DFT results

[rSCAN] GaAl4As5 (Imm2), (100) surface, 8.0 Å film (remark: doubtful: it includes the strain energy of another functional's geometry): γ_surf = 0.82 J/m2